Calculated properties

According to r2SCAN, the (010) surface of magnesium cadmium selenide MgCd2Se3 (No. 44) (19.2 Å thick film) has an electron affinity χ of 4.35 eV.